Simulation summary

crystal  symmetry  system  expt.  functional  theoretical bandgap energy [eV]
LuZrTi2P2  I4mm  +1.5% biaxial strain in the (001) plane, other dimensions held  -  r2SCAN+D3(BJ)  0.00
Br3 Cd1 Cl3 Rb1 Sb1  P1, No. 1  under uniaxial strain of +0.8% in the [100] direction  -  r²SCAN  3.44
Al1 Fe1 O2 Sr6  Fm-3m, No. 225  under uniaxial strain of -1.5% in the [111] direction  -  HSE  0.00
Ca1 N2 Sr1 Zn1  I4mm, No. 107  -  -  MS0  1.21
Ti2Cu4Ni2B  I4/mmm  -  -  HSE  0.00
ordered Zn₂SbI₀.₅Br₀.₅  I-4, No. 82  -  -  HSE  1.84
Cr1 F5 Rb2  P4/mmm, No. 123  -  -  HSE03  4.81
Be1 S4 Zn3  I-42m, No. 121  -  -  M06  4.57
La3 O1 Sn1  Pm-3m, No. 221  biaxial ε∥ = -0.8%, (001) plane  -  r²SCAN  0.00
Ti3NbAl4  Pm  -  -  AM05  0.00
N6 Nb1 Ti1 Zr4  P4mm, No. 99  -  -  r2SCAN+D3(BJ)-ATM  0.00
Bi1 In1 O2 Y6  Fm-3m, No. 225  under uniaxial strain of -0.5% in the [110] direction  -  AM05  0.00
α-PbO2-type MgF₂  -  -  MgF2 (P42/mnm): band gap = 12.0 eV  GW (G0W0 from r2SCAN)  12.15
Ga1 In2 P3  Cmc2₁, No. 36  -  -  HSE  1.70
Pd1 Sr1  R-3m, No. 166  -  -  HSE  0.00
ordered Ni₂Sn₀.₅Si₀.₅O₄  F-43m, No. 216  -  -  HSE  3.45